Simulation summary

At the DFT-HSE06 level, interstitial O near the interface of monoclinic HfO2(001) on amorphous SiO2 (2.2 Å into the monoclinic HfO2 from interface 1, bonded to 2 Hf + 1 O at charge +2, bonded to 2 Hf + 1 Si at charge -2) (remark: one site in one model; shallow levels aren't counted; the defect moves or rebonds away from this site; its depth differs with its charge) shows an equilibrium defect charge state for E_F at the monoclinic HfO2 VBM of 2 e and a q_stable (E_F at CBM of m-HfO2) of -2 e.